DFT results

transition-state theory with Eckart tunneling on PW6B95-D3(BJ)//ωB97X-D3(BJ) predicts that the gas-phase reaction Al(CH3CH(CH3)O)(CH3)2 + cyclo[OSiH2OSiH2OSiH2OSiH2] → Al(OSiH2OSiH2OSiH2OSiH2CH3)(CH3CH(CH3)O)(CH3) (second reactant: a molecular model of a siloxane ring of four Si; surface modeled: silica) (remark: not checked against measurements) has a log10 of the high-pressure-limit rate constant (cm³ molecule⁻¹ s⁻¹) at 100 °C of -20.0, a log10 of the high-pressure-limit rate constant (cm³ molecule⁻¹ s⁻¹) at 200 °C of -19.5, a log10 of the high-pressure-limit rate constant (cm³ molecule⁻¹ s⁻¹) at 300 °C of -19.2 and a log10 of the high-pressure-limit rate constant (cm³ molecule⁻¹ s⁻¹) at 400 °C of -18.9.

PBEsol ΔSCF on r2SCAN+rVV10 geometries predicts that an Al atom (bonded to 2 C and Cl, and to F of the surface) of intact adsorbed AlMe2Cl on α-cristobalite SiO2(101) at a surface fluorine coverage of 4.9 nm⁻² (adsorbed at a surface density of 0.61 × 10¹⁴ per cm²) (remark: its lab check passed, but had no case like this; its calibration, in a metal, may not carry over) has an E_B(Al 2p3/2) (adsorbate-free surface E_vac = 0, calibrated to one experimental line) of 79.53 eV.

r2SCAN predicts that interstitial H (H_i) in diamond (carbon) (charge -1, D3d symmetry, local vibrational mode: the 2nd highest of 2, a bend or wag of H across its bonds to C and C, 2-fold degenerate) has a kinetic energy distribution (KED) fraction for the H atom in the defect of 0.83.

LDA predicts that HfO2 (polar orthorhombic, No. 29) doped with In and Ta on 3.12% and 3.12% of the cation sites respectively (zero external stress, one Hf30InTaO64 SQS supercell, one domain, index 1 for the long axis and 3 for the polar axis, pointing along P relative to fluorite) (remark: not checked against measurements) has an elastic tensor component C44 of 95 GPa, an elastic tensor component C55 of 100 GPa and an elastic tensor component C66 of 142 GPa.

rev-vdW-DF2 gives the elementary step SiHCH3* + * → CH3* + SiH* on tetragonal WSi2(112) with Si termination (remark: not checked against measurements) a reaction energy at infinite separation of the adsorbed species of -0.24 eV.

RPBE//rev-vdW-DF2 predicts that the elementary step C2H2* + * → CHC* + H* on Ru(0001) has an activation energy from the adsorbed reactant of 0.74 eV and a transition-state energy relative to the gas-phase reactant of -1.69 eV.

TASK gives a Si vacancy near the interface of pseudomorphic Si0.5Ge0.5 on Si(001) (0.7 Å into the Si0.5Ge0.5 from interface 1, at a site bonded to 2 Ge + 2 Si) (remark: one site in one model; the same calculation in HSE06 missed its lab check) an effective correlation energy U_eff at charge state -1 of 0.30 eV.

r2SCAN predicts that O-vacancy defect near the interface of an amorphous SiO2 film on amorphous InGaZnO4 (model #2) (2-coordinated site (all Si) in a-SiO2, 2.9 Å away from interface 1, E_F at the top of the a-InGaZnO4 valence band, μ set by molecular O2) (remark: one site in one model; includes a wider rearrangement of the stack; the carrier is trapped on other atoms nearby; not checked against measurements) has an E^f (q = 0) of 3.32 eV.

PBEsol predicts that B atoms randomly occupying interstitial sites in Ta (tantalum metal) [Im-3m] (N_defects/N_sites = 12.0/100) has a typical B–B NN distance of 3.65 Å, a typical shortest B–Ta distance for each B atom of 2.11 Å and a typical Ta–Ta NN distance of 2.75 Å.

r2SCAN+rVV10//rev-vdW-DF2 gives the reaction MoH2Cp2* → MoH2(cyclo[CCHCHCHCH])(Cp)* + H* on Mo(110) precovered with 1.7 (Cp) per nm² (1.75 nm² cell) (remark: the same calculation in rev-vdW-DF2 missed its lab check on clean surfaces' barriers; the clean surface's value is doubtful) a transition-state destabilisation relative to the clean surface, both energies referenced to the gas (positive = less stable) of 0.44 eV.

r2SCAN predicts that an O atom (bonded to 2 In and 1 Ga; 2.64 Å from the defect) at interstitial H (charge -1; as H on metal; nearest metals Zn at 1.7 Å, In at 2.1 Å, Zn at 2.9 Å, In at 2.9 Å and Ga at 3.3 Å) in underdense amorphous InGaZnO4 of density 4.75 g/cm³ (remark: such values missed their lab check; a learned potential made the glass; usually not the lowest form at this charge) has a ¹⁷O quadrupole coupling C_Q (eQV_zz/h) of 5.23 MHz and a quadrupolar asymmetry parameter η_Q of 0.49.

r2SCAN+rVV10//rev-vdW-DF2 predicts that C atom adsorbed on Rh(111) at a CO precoverage of 4.0 nm⁻² (surface cell area 1.01 nm²) (remark: the same calculation in rev-vdW-DF2 missed its lab check on clean surfaces; the slab's lower magnetic state isn't used) has a formation energy relative to CH4(g) and H2(g) of 1.60 eV and a ΔΔE_ads vs. clean surface (positive = weaker binding) of 0.20 eV.

r2SCAN predicts that layered hexagonal phase of AlN containing magnesium at 25% and tantalum at 12.5% of the cation sites, constrained to stay flat (epitaxially strained to the (0001) plane of the wurtzite phase at +2% biaxial strain, single Al30Mg12Ta6N48 SQS) (remark: not checked against measurements) has a relative energy with respect to the wurtzite film of 113.2 meV per formula unit.

HSE06 ΔSCF on r2SCAN geometries gives an In atom (with a share of the trapped electrons; neighbours O at 2.16, 2.23, 2.33 and 2.55 Å; nearest metal In at 3.20 Å; 3.32 Å from the defect) at interstitial H (charge -1; as a hydroxyl; nearest metals In at 2.5 Å, In at 2.8 Å, In at 2.8 Å, Ga at 2.8 Å and Zn at 2.9 Å) in amorphous oxide with a metal composition of In:Ga:Zn = 10:1:1 (remark: not checked against measurements; a learned potential made the glass; it may ionize in a larger cell; metals trap two of the electrons, and in HSE06 such forms are almost never as stable as charge +1; includes a lasting rearrangement of the glass; without the cell's charged background, about 0.2 eV higher per unit of positive charge) a ΔE_B(In 3d) with respect to the pristine-film In average of -0.74 eV.

DD-r2SCAN gives a substitutional As impurity at the O site (AsO) in monoclinic hafnia (oxygen site having 3 hafnium neighbours, mean distance 2.08 Å, excess of spin-up over spin-down worth 0 μB at charge +5 and 1 μB at charge +4, charge +4 relaxed to a metastable form) (remark: it has rearranged away from the named sites; one charge is never the lowest (negative U); such values missed their lab check) a vertical emission energy for recombination of a conduction band electron with the defect in charge state +5 of 2.22 eV and an E_abs for electron photoemission to the conduction band from q = +4 (vertical) of 5.86 eV.

PBEsol on r2SCAN+rVV10 geometries predicts that a slab model of the orthorhombic Pca21 Hf0.5Zr0.5O2 (001) surface (free-standing, 6 cation layers) (c as the polar axis, Hf layers alternating with Zr layers, 26 Å² surface cell with 4 H2O added to each side and 1 H⁺ removed from the positive side and placed on the negative side) (remark: not checked against measurements; rough, as the bare film leaves this phase) has a H2O adsorption energy per cell relative to the bare film (negative = favorable) of -8.815 eV.

ωB97X-D3(BJ) gives gaseous ScCl2(NHMe)⁺ (doublet, cation of: dichloro(methylamido)scandium) a vibrational zero-point energy of 1.492 eV.

PBEsol ΔSCF on r2SCAN+rVV10 geometries gives an O atom (bonded to 2 Si of the surface) of reacted N2O (split into N2 (with no bond to the surface) and O (on Si)) on OH/H-terminated Si(100)-(2×1) (one of each per dimer, all OH on the same side of the dimer row) (adsorbed at a surface density of 0.85 × 10¹⁴ per cm²) (remark: other products may be lower) an E_B(O 1s) (adsorbate-free surface E_vac = 0, calibrated to one experimental line) of 535.78 eV.

rev-vdW-DF2 gives the elementary step H2O* + Cl* → HCl* + OH* on Al/Ni-terminated NiAl(110) an O-H separation at the saddle point for the dissociating bond of 2.36 Å, a H···Cl distance in the TS geometry (bond making) of 1.30 Å, an absolute value of the transition-state imaginary frequency, frozen slab of 229 1/cm, a transition-state net Bader charge of the adsorbate of -0.85 e and a ZPE difference between transition state and initial state of -0.12 eV.

r2SCAN+rVV10 with PBEsol's Born charges and ε∞ predicts that SrHfO3 (strontium hafnate) [Pnma] has an ε(0) (at 0 K) of 27.5.

r2SCAN+rVV10 gives an inhibitor layer of (tert-butyl)(dimethylamino)dimethylsilane (bound by SiMe2(tBu)(NMe2) + H* → SiC6H15* + C2H7N) on amorphous Al2O3 with 7.2 OH per nm² (1.11 nm² cell, 0.9 molecules per nm²) (remark: one patch of a glass that a learned potential made; the slab has a lower form; this layer may not form) a slab highest occupied molecular orbital (HOMO) energy, E − E_vac of -6.01 eV and an energy of the slab's lowest empty electronic level with the vacuum level at zero of -2.15 eV.

ωB97M-V//ωB97X-D3(BJ) gives gaseous Mo(CO)(N2) (name: carbonyl(dinitrogen)molybdenum) (remark: not checked against measurements; a ground state's spin is unsure; spin-contaminated) an AEA of 0.78 eV and a vertical detachment energy (VDE) of the anion of 1.05 eV.

rev-vdW-DF2 predicts that the reaction CHCHO* → C2H2* + O* on Cu(111) (remark: this method missed its lab check) has an activation energy from the adsorbed reactant of 1.66 eV.

LAK + a wind-force scattering model gives the migration of a substitutional Zn impurity atom into a neighboring V_Nb in Nb (niobium metal) [Im-3m] (jump vector (0.5, 0.5, 0.5) in fractional coordinates, jump length 2.86 Å) (remark: the same calculation in r2SCAN missed its lab check; its sign is often wrong in transition metals) an electron-wind coefficient K = Z*_wind ρ for current along the jump (negative for a push along the electron flow) of 55 micro-ohm cm.